First-principles data

Task: estimate the HSE result for LiNaS (space group P4/nmm, #129).
Answer: heat of formation -1.32 eV atom⁻¹

Task: estimate the r2SCAN+rVV10 result for 1T-CCl2Sc2.
Answer: heat of formation -1.88 eV atom⁻¹

Q: What does GGA-PBE give for ThSn (space group Fm-3m)?
A: The heat of formation is -0.49 eV atom⁻¹.

Task: estimate the r2SCAN+rVV10 result for O6PbSnTi2 (space group P-1, #2).
Answer: heat of formation -2.58 eV atom⁻¹

Task: estimate the vdW-DF-cx result for Be2TeSe (space group P-4m2).
Answer: heat of formation -0.56 eV atom⁻¹

Q: What does r²SCAN give for Na2Pb2S3 (space group I213, #199)?
A: The heat of formation is -0.91 eV atom⁻¹.

Task: estimate the HSE06+D3 result for CuAu-I Ga0.5Al0.5As.
Answer: heat of formation -0.48 eV atom⁻¹

Q: What does r²SCAN give for LaErAl4 (space group P-3m1)?
A: The heat of formation is -0.54 eV atom⁻¹.

Task: estimate the r²SCAN result for Dy2NbO7Sc (space group Imma, #74).
Answer: heat of formation -3.62 eV atom⁻¹

Q: What does r²SCAN give for Na3BaH5 (space group Cmcm)?
A: The heat of formation is -0.36 eV atom⁻¹.

Task: estimate the optB86b-vdW result for ZrTiSe4 (space group P2/m).
Answer: heat of formation -1.24 eV atom⁻¹

Q: What does r²SCAN give for BaRh3AlP2 (space group P4/nmm)?
A: The heat of formation is -1.08 eV atom⁻¹.